Calculated properties

With DFT-r2SCAN, we obtain for Ga₈Ni₃Y₃ (Cm, no. 8) a ρλ along the worst axis of 33.7 ×10⁻¹⁶ Ω m².
Calculations on Hf₃MgN₈Zr₄ (R3̄m, no. 166) with DFT-r2SCAN yield a ρλ along the worst axis of 13.1 ×10⁻¹⁶ Ω m².
Calculations on GePtSi₂Sr (I4mm, no. 107) with DFT-r2SCAN yield a ρλ along the worst axis of 22.0 ×10⁻¹⁶ Ω m².
With DFT-r2SCAN, we obtain for K₂O₁₂ScTe₃ (R3̄m, no. 166) a ρλ along the worst axis of 115 ×10⁻¹⁶ Ω m² and a current spin polarization of -100 %.
With DFT-r2SCAN, we obtain for Mg₄Pd₂Sn₅ (P2/m, no. 10) a ρλ along the worst axis of 19.0 ×10⁻¹⁶ Ω m².
With DFT-r2SCAN, we obtain for AcGa (Cmcm, no. 63) a ρλ along the worst axis of 44.2 ×10⁻¹⁶ Ω m².
With DFT-r2SCAN, we obtain for Cu7Zn3 (C2/m) a ρλ along the worst axis of 7.71 ×10⁻¹⁶ Ω m².
Calculations on Al₂BaGe₂La (P3̄m1, no. 164) with DFT-r2SCAN yield a ρλ along the worst axis of 42.7 ×10⁻¹⁶ Ω m².
With DFT-r2SCAN, we obtain for B₆Nb₂Ti₂V (Cmmm, no. 65) a ρλ along the worst axis of 37.4 ×10⁻¹⁶ Ω m².
Calculations on CaCo₂O₁₀P₂ (Fddd, no. 70) with r2SCAN+U yield a ρλ along the worst axis of 114 ×10⁻¹⁶ Ω m² and a current spin polarization of -41 %.
Calculations on La12InSn3 (P4/mmm) with DFT-r2SCAN yield a ρλ along the worst axis of 17.9 ×10⁻¹⁶ Ω m² and a current spin polarization of 2 %.
Calculations on C₂GaInMo₄ (P6̄m2, no. 187) with DFT-r2SCAN yield a ρλ along the worst axis of 61.5 ×10⁻¹⁶ Ω m².